DFT results

rhombohedral Sr4Ag2Ga (R-3m, #166) by r²SCAN → interband ε2 (3 eV) 4.8, interband ε2 (5 eV) 3.8